DFT results

Task: estimate the HSE06 with spin–orbit coupling result for p-type carriers in BaAg2GeSeS3 in Cm, monoclinic.
Answer: Seebeck coefficient at 300 K and a carrier concentration of 1e+18 cm⁻³ 407 μV/K, Seebeck coefficient at 300 K and a carrier concentration of 1e+19 cm⁻³ 216 μV/K, Seebeck coefficient at 300 K and a carrier concentration of 1e+20 cm⁻³ 72 μV/K and Seebeck coefficient at 300 K and a carrier concentration of 1e+21 cm⁻³ 32 μV/K

Q: What does r²SCAN with spin–orbit coupling give for p-type carriers in K4Na2TeO6 in P2_1/c, monoclinic (remark: The holes are so heavy that they may hop rather than move in bands, which the calculation assumes)?
A: The Seebeck coefficient at 300 K and a carrier concentration of 1e+18 cm⁻³ is 773 μV/K, the Seebeck coefficient at 300 K and a carrier concentration of 1e+19 cm⁻³ is 575 μV/K, the Seebeck coefficient at 300 K and a carrier concentration of 1e+20 cm⁻³ is 377 μV/K and the Seebeck coefficient at 300 K and a carrier concentration of 1e+21 cm⁻³ is 182 μV/K.

Task: estimate the r²SCAN with spin–orbit coupling result for electrons in Sc4C3 in I-43d (remark: The undoped crystal's own electrons and holes change the coefficient by 10 μV/K or more up to 10¹⁸ per cm³ at 600 K and up to 10¹⁹ at 900 K, and the second set's often at heavier doping and lower temperature too. Those values, of which some even have their sign reversed, hang on the gap, and on giving electrons and holes the same relaxation time. r2SCAN usually makes a gap too narrow. HSE06 gives these bands a gap of 1.01 eV).
Answer: Seebeck coefficient at 300 K and a carrier concentration of 1e+18 cm⁻³ -482 μV/K, Seebeck coefficient at 300 K and a carrier concentration of 1e+19 cm⁻³ -288 μV/K, Seebeck coefficient at 300 K and a carrier concentration of 1e+20 cm⁻³ -126 μV/K and Seebeck coefficient at 300 K and a carrier concentration of 1e+21 cm⁻³ -60 μV/K

Task: estimate the HSE06 with spin–orbit coupling result for conduction-band electrons in Ba3SrNb2O9 in P-3m1, trigonal.
Answer: Seebeck coefficient at 300 K and a carrier concentration of 1e+18 cm⁻³ -642 μV/K, Seebeck coefficient at 300 K and a carrier concentration of 1e+19 cm⁻³ -447 μV/K, Seebeck coefficient at 300 K and a carrier concentration of 1e+20 cm⁻³ -265 μV/K and Seebeck coefficient at 300 K and a carrier concentration of 1e+21 cm⁻³ -100 μV/K

Q: What does r²SCAN with spin–orbit coupling give for p-type carriers in SiSeS in Ima2, orthorhombic?
A: The Seebeck coefficient at 300 K and a carrier concentration of 1e+18 cm⁻³ is 641 μV/K, the Seebeck coefficient at 300 K and a carrier concentration of 1e+19 cm⁻³ is 443 μV/K, the Seebeck coefficient at 300 K and a carrier concentration of 1e+20 cm⁻³ is 253 μV/K and the Seebeck coefficient at 300 K and a carrier concentration of 1e+21 cm⁻³ is 87 μV/K.

Task: estimate the r²SCAN with spin–orbit coupling result for p-type carriers in TlCu2TaS4 in Ama2, orthorhombic.
Answer: Seebeck coefficient at 300 K and a carrier concentration of 1e+18 cm⁻³ 643 μV/K, Seebeck coefficient at 300 K and a carrier concentration of 1e+19 cm⁻³ 446 μV/K, Seebeck coefficient at 300 K and a carrier concentration of 1e+20 cm⁻³ 257 μV/K and Seebeck coefficient at 300 K and a carrier concentration of 1e+21 cm⁻³ 89 μV/K

Q: What does HSE06 with spin–orbit coupling give for p-type carriers in kesterite-type Ag2ZnGeS4?
A: The Seebeck coefficient at 300 K and a carrier concentration of 1e+18 cm⁻³ is 575 μV/K, the Seebeck coefficient at 300 K and a carrier concentration of 1e+19 cm⁻³ is 382 μV/K, the Seebeck coefficient at 300 K and a carrier concentration of 1e+20 cm⁻³ is 217 μV/K and the Seebeck coefficient at 300 K and a carrier concentration of 1e+21 cm⁻³ is 100 μV/K.

Task: estimate the HSE06 with spin–orbit coupling result for conduction-band electrons in PdPtS2 in Pmmm, orthorhombic.
Answer: Seebeck coefficient at 300 K and a carrier concentration of 1e+18 cm⁻³ -421 μV/K, Seebeck coefficient at 300 K and a carrier concentration of 1e+19 cm⁻³ -233 μV/K, Seebeck coefficient at 300 K and a carrier concentration of 1e+20 cm⁻³ -105 μV/K and Seebeck coefficient at 300 K and a carrier concentration of 1e+21 cm⁻³ -35 μV/K

Task: estimate the r²SCAN with spin–orbit coupling result for p-type carriers in MgAu2F8 in P2_1/c, monoclinic (remark: The holes are so heavy that they may hop rather than move in bands, which the calculation assumes).
Answer: Seebeck coefficient at 300 K and a carrier concentration of 1e+18 cm⁻³ 811 μV/K, Seebeck coefficient at 300 K and a carrier concentration of 1e+19 cm⁻³ 612 μV/K, Seebeck coefficient at 300 K and a carrier concentration of 1e+20 cm⁻³ 414 μV/K and Seebeck coefficient at 300 K and a carrier concentration of 1e+21 cm⁻³ 216 μV/K

Q: What does r²SCAN with spin–orbit coupling give for p-type carriers in kukharenkoite-(La) (Ba2La(CO3)3F)?
A: The Seebeck coefficient at 300 K and a carrier concentration of 1e+18 cm⁻³ is 610 μV/K, the Seebeck coefficient at 300 K and a carrier concentration of 1e+19 cm⁻³ is 412 μV/K, the Seebeck coefficient at 300 K and a carrier concentration of 1e+20 cm⁻³ is 214 μV/K and the Seebeck coefficient at 300 K and a carrier concentration of 1e+21 cm⁻³ is 42 μV/K.

Task: estimate the HSE06 with spin–orbit coupling result for conduction-band electrons in YAgMgTe3 in P2_1/m, monoclinic.
Answer: Seebeck coefficient at 300 K and a carrier concentration of 1e+18 cm⁻³ -404 μV/K, Seebeck coefficient at 300 K and a carrier concentration of 1e+19 cm⁻³ -212 μV/K and Seebeck coefficient at 300 K and a carrier concentration of 1e+20 cm⁻³ -64 μV/K

Q: What does HSE06 with spin–orbit coupling give for p-type carriers in Sr2SnBiP in P2_1/m, monoclinic?
A: The Seebeck coefficient at 300 K and a carrier concentration of 1e+18 cm⁻³ is 417 μV/K, the Seebeck coefficient at 300 K and a carrier concentration of 1e+19 cm⁻³ is 230 μV/K, the Seebeck coefficient at 300 K and a carrier concentration of 1e+20 cm⁻³ is 108 μV/K and the Seebeck coefficient at 300 K and a carrier concentration of 1e+21 cm⁻³ is 28 μV/K.

Task: estimate the r²SCAN with spin–orbit coupling result for p-type carriers in zinc-blende aluminum phosphide in F-43m, cubic.
Answer: Seebeck coefficient at 300 K and a carrier concentration of 1e+18 cm⁻³ 594 μV/K, Seebeck coefficient at 300 K and a carrier concentration of 1e+19 cm⁻³ 397 μV/K, Seebeck coefficient at 300 K and a carrier concentration of 1e+20 cm⁻³ 210 μV/K and Seebeck coefficient at 300 K and a carrier concentration of 1e+21 cm⁻³ 66 μV/K

Task: estimate the HSE06 with spin–orbit coupling result for p-type carriers in Ca4Ta2O9 in P-3c1, trigonal (remark: The holes are so heavy that they may hop rather than move in bands, which the calculation assumes).
Answer: Seebeck coefficient at 300 K and a carrier concentration of 1e+18 cm⁻³ 818 μV/K, Seebeck coefficient at 300 K and a carrier concentration of 1e+19 cm⁻³ 620 μV/K, Seebeck coefficient at 300 K and a carrier concentration of 1e+20 cm⁻³ 421 μV/K and Seebeck coefficient at 300 K and a carrier concentration of 1e+21 cm⁻³ 219 μV/K

Task: estimate the HSE06 with spin–orbit coupling result for p-type carriers in cadmium bromide in P6_3mc, hexagonal.
Answer: Seebeck coefficient at 300 K and a carrier concentration of 1e+18 cm⁻³ 655 μV/K, Seebeck coefficient at 300 K and a carrier concentration of 1e+19 cm⁻³ 459 μV/K, Seebeck coefficient at 300 K and a carrier concentration of 1e+20 cm⁻³ 279 μV/K and Seebeck coefficient at 300 K and a carrier concentration of 1e+21 cm⁻³ 124 μV/K

Task: estimate the r²SCAN with spin–orbit coupling result for conduction-band electrons in K2PdP2 in Cmcm, orthorhombic (remark: The undoped crystal's own electrons and holes change the coefficient by 10 μV/K or more up to 10¹⁹ per cm³ at 900 K, and the second set's often at heavier doping and lower temperature too. Those values hang on the gap, and on giving electrons and holes the same relaxation time. r2SCAN usually makes a gap too narrow. HSE06 gives these bands a gap of 1.77 eV).
Answer: Seebeck coefficient at 300 K and a carrier concentration of 1e+18 cm⁻³ -690 μV/K, Seebeck coefficient at 300 K and a carrier concentration of 1e+19 cm⁻³ -492 μV/K, Seebeck coefficient at 300 K and a carrier concentration of 1e+20 cm⁻³ -296 μV/K and Seebeck coefficient at 300 K and a carrier concentration of 1e+21 cm⁻³ -118 μV/K

Q: What does r²SCAN with spin–orbit coupling give for conduction-band electrons in cubic perovskite strontium germanate (remark: The undoped crystal's own electrons and holes change the coefficient by 10 μV/K or more up to 10¹⁸ per cm³ at 900 K, and the second set's often at heavier doping and lower temperature too. Those values hang on the gap, and on giving electrons and holes the same relaxation time. r2SCAN usually makes a gap too narrow. HSE06 gives these bands a gap of 2.01 eV)?
A: The Seebeck coefficient at 300 K and a carrier concentration of 1e+18 cm⁻³ is -277 μV/K, the Seebeck coefficient at 300 K and a carrier concentration of 1e+19 cm⁻³ is -109 μV/K and the Seebeck coefficient at 300 K and a carrier concentration of 1e+20 cm⁻³ is -28 μV/K.

Q: What does HSE06 with spin–orbit coupling give for p-type carriers in CuInZrSe2S in Cmcm, orthorhombic?
A: The Seebeck coefficient at 300 K and a carrier concentration of 1e+18 cm⁻³ is 386 μV/K, the Seebeck coefficient at 300 K and a carrier concentration of 1e+19 cm⁻³ is 217 μV/K, the Seebeck coefficient at 300 K and a carrier concentration of 1e+20 cm⁻³ is 106 μV/K and the Seebeck coefficient at 300 K and a carrier concentration of 1e+21 cm⁻³ is 17 μV/K.

Q: What does r²SCAN with spin–orbit coupling give for holes in SrSnF6 in Fm-3m (remark: The holes are so heavy that they may hop rather than move in bands, which the calculation assumes)?
A: The Seebeck coefficient at 300 K and a carrier concentration of 1e+18 cm⁻³ is 850 μV/K, the Seebeck coefficient at 300 K and a carrier concentration of 1e+19 cm⁻³ is 652 μV/K, the Seebeck coefficient at 300 K and a carrier concentration of 1e+20 cm⁻³ is 454 μV/K and the Seebeck coefficient at 300 K and a carrier concentration of 1e+21 cm⁻³ is 255 μV/K.

Task: estimate the HSE06 with spin–orbit coupling result for conduction-band electrons in germanium diarsenide in Pbam, orthorhombic.
Answer: Seebeck coefficient at 300 K and a carrier concentration of 1e+18 cm⁻³ -374 μV/K, Seebeck coefficient at 300 K and a carrier concentration of 1e+19 cm⁻³ -201 μV/K, Seebeck coefficient at 300 K and a carrier concentration of 1e+20 cm⁻³ -103 μV/K and Seebeck coefficient at 300 K and a carrier concentration of 1e+21 cm⁻³ -41 μV/K

Q: What does r²SCAN with spin–orbit coupling give for p-type carriers in η-Ta2N3 in Pnma, orthorhombic (remark: The undoped crystal's own electrons and holes change the coefficient by 10 μV/K or more up to 10²¹ per cm³ at 300 K, up to 10²¹ at 600 K and up to 10²¹ at 900 K, and the second set's often at heavier doping and lower temperature too. Those values hang on the overlap, and on giving electrons and holes the same relaxation time. r2SCAN can close a real gap. HSE06 gives these bands no gap)?
A: The Seebeck coefficient at 300 K and a carrier concentration of 1e+18 cm⁻³ is 5 μV/K, the Seebeck coefficient at 300 K and a carrier concentration of 1e+19 cm⁻³ is 5 μV/K, the Seebeck coefficient at 300 K and a carrier concentration of 1e+20 cm⁻³ is 5 μV/K and the Seebeck coefficient at 300 K and a carrier concentration of 1e+21 cm⁻³ is 4 μV/K.

Q: What does r²SCAN with spin–orbit coupling give for conduction-band electrons in K2PdAs2 in Cmcm, orthorhombic (remark: The undoped crystal's own electrons and holes change the coefficient by 10 μV/K or more up to 10¹⁸ per cm³ at 600 K and up to 10¹⁹ at 900 K, and the second set's often at heavier doping and lower temperature too. Those values hang on the gap, and on giving electrons and holes the same relaxation time. r2SCAN usually makes a gap too narrow. HSE06 gives these bands a gap of 1.53 eV)?
A: The Seebeck coefficient at 300 K and a carrier concentration of 1e+18 cm⁻³ is -672 μV/K, the Seebeck coefficient at 300 K and a carrier concentration of 1e+19 cm⁻³ is -474 μV/K, the Seebeck coefficient at 300 K and a carrier concentration of 1e+20 cm⁻³ is -278 μV/K and the Seebeck coefficient at 300 K and a carrier concentration of 1e+21 cm⁻³ is -91 μV/K.

Q: What does HSE06 with spin–orbit coupling give for conduction-band electrons in Bi12TiO20 in I23, cubic?
A: The Seebeck coefficient at 300 K and a carrier concentration of 1e+18 cm⁻³ is -538 μV/K, the Seebeck coefficient at 300 K and a carrier concentration of 1e+19 cm⁻³ is -342 μV/K, the Seebeck coefficient at 300 K and a carrier concentration of 1e+20 cm⁻³ is -160 μV/K and the Seebeck coefficient at 300 K and a carrier concentration of 1e+21 cm⁻³ is -44 μV/K.

Task: estimate the HSE06 with spin–orbit coupling result for conduction-band electrons in rubidium fluorosilicate in Fm-3m, cubic.
Answer: Seebeck coefficient at 300 K and a carrier concentration of 1e+18 cm⁻³ -413 μV/K, Seebeck coefficient at 300 K and a carrier concentration of 1e+19 cm⁻³ -221 μV/K and Seebeck coefficient at 300 K and a carrier concentration of 1e+20 cm⁻³ -72 μV/K